Computed values

* Cd1 Se2 Zn1 (P3m1): r²SCAN hole effective mass (harmonic mean over directions) 0.321 m_0
* BaPbTi2O6 (Pm): GGA-PBEsol hole effective mass (harmonic mean over directions) 0.601 m_0
* BaPbZr2O6 (P4/mmm): LAK (remark: doubtful) hole effective mass (harmonic mean over directions) 1.582 m_0
* K1 O6 Sc1 Sn2 (Pmm2): r²SCAN (remark: doubtful) hole effective mass (harmonic mean over directions) 2.946 m_0
* Al1 As2 Ga2 Sb1 (Cm), (001)-plane biaxial strain: -2%: SCAN hole effective mass (harmonic mean over directions) 0.129 m_0
* B2NP (P-6m2), at 1 GPa: GFN1-xTB (tight binding) (remark: doubtful) hole effective mass (harmonic mean over directions) 0.206 m_0
* Ag1 K5 Se3 (P-62m): r2SCAN+rVV10 (remark: doubtful) hole effective mass (harmonic mean over directions) 4.143 m_0
* Mg1 O5 Ti1 Zr1 (Amm2), [100]–[010] shear strain: +3%: GGA-PBEsol hole effective mass (harmonic mean over directions) 3.179 m_0, E_strain 2.666 meV/atom, shear stress 2.300 GPa
* ScGaN2 (R-3m): mBJ hole effective mass (harmonic mean over directions) 0.786 m_0
* Ga5PAs4 (R3m): r²SCAN hole effective mass (harmonic mean over directions) 0.147 m_0
* Cd1 Pb1 S1 Se1 (P3m1), same cell size and shape as PbZnSSe: GLLB-SC hole effective mass (harmonic mean over directions) 0.395 m_0
* In1 Rb1 S2 (I-42d), at 4.5 gigapascals: GGA-PBE hole effective mass (harmonic mean over directions) 0.598 m_0
* Pb2HfTiO6 (R3m): PBE+U hole effective mass (harmonic mean over directions) 0.680 m_0, ΔE relative to Imm2 -0.55 meV/atom
* Cu2 Ga1 In1 O4 (P-3m1): PBE+D3 (remark: doubtful) hole effective mass (harmonic mean over directions) 3.140 m_0
* Pb8S3Se5 (Pm), +1.6% biaxial strain in the (001) plane: rev-vdW-DF2 hole effective mass (harmonic mean over directions) 0.157 m_0, E_strain 5.105 meV/atom, half-trace of the in-plane stress tensor (compression negative) 1.759 GPa
* CsCu2I3 (Cmcm): GGA-PBEsol hole effective mass (harmonic mean over directions) 1.082 m_0
* Cd1 Mn1 Se1 Te1 (R3m), ferromagnetic order: GGA-PBEsol hole effective mass (harmonic mean over directions) 0.128 m_0, maximum local spin moment 4.298 Bohr magnetons
* Cl2 N1 P1 Sn2, 2D slab: GGA-PBEsol hole effective mass (harmonic mean over directions) 0.251 m_0
* Au1 Mo2 O8 Sb1 (P2): GGA-PBEsol hole effective mass (harmonic mean over directions) 1.244 m_0
* NaBaZrBiO6 (F-43m), -1.2% biaxial strain in the (001) plane: GGA-PBE (remark: doubtful) hole effective mass (harmonic mean over directions) 1.464 m_0
* As1 Ba1 In1 (P3m1): RPBE hole effective mass (harmonic mean over directions) 0.253 m_0
* Bi1 Cu1 F4 (R-3m): LAK (remark: doubtful) hole effective mass (harmonic mean over directions) 6.952 m_0
* Cu1 Ga1 O8 W2 (C2/c), (100)-plane biaxial strain: +1%: GGA-PBEsol hole effective mass (harmonic mean over directions) 2.043 m_0, E_strain 1.623 meV/atom, half-trace of the in-plane stress tensor (compression negative) 2.684 GPa
* Al1 Cu2 O4 Sc1 (P312): GGA-PBE hole effective mass (harmonic mean over directions) 4.029 m_0
* Ge2 Pb1 Se4 Sn1 (Pm), (001)-plane biaxial strain: +2.25%: LDA hole effective mass (harmonic mean over directions) 0.439 m_0, E_strain 6.832 meV/atom, half-trace of the in-plane stress tensor (compression negative) 1.903 GPa
* As2 Pb1 S4 (Pnma): LDA hole effective mass (harmonic mean over directions) 0.810 m_0
* Hf1 O5 W1 (Pmn2_1): GGA-PBE (remark: doubtful) hole effective mass (harmonic mean over directions) 3.086 m_0
* SnGeN2 (Ima2), -1.5% biaxial strain in the (010) plane: GGA-PBE hole effective mass (harmonic mean over directions) 0.610 m_0, E_strain 4.912 meV/atom, half-trace of the in-plane stress tensor (compression negative) -3.596 GPa
* Ge1 Hf1 S8 Zr2 (C222): GGA-PBE (remark: doubtful) hole effective mass (harmonic mean over directions) 0.908 m_0
* O3 Sr1 Ti1 (Pm-3m), same cell size and shape as SrSnO3: r²SCAN (remark: doubtful) hole effective mass (harmonic mean over directions) 1.261 m_0
* Al1 In1 N2 (Pna2_1), -1% uniaxial strain parallel to [010]: GGA-PBE hole effective mass (harmonic mean over directions) 0.569 m_0, E_strain 0.916 meV/atom, axial stress under uniaxial loading (tensile positive) -2.163 GPa
* O5 W1 Zr1 (Pm), (001)-plane biaxial strain: +1%: GLLB-SC hole effective mass (harmonic mean over directions) 2.243 m_0